DFT results

PBE0-D3(BJ)/SMD//B3LYP-D4 predicts that the Si–N scission reaction between F⁻ and a water-solvated silicon nitride cluster (Si(NH2)2F-NHSiH3) (with 2 extra explicit water molecules and 1 M etchant, via an associative route) (remark: this method missed its lab check; in ωB97M-V/SMD it lies below a neighboring minimum, so is no barrier from that side) has a Gibbs free energy change at 25 °C from the separated reactants to transition state 4 (H-transfer step) of 52.4 kJ/mol.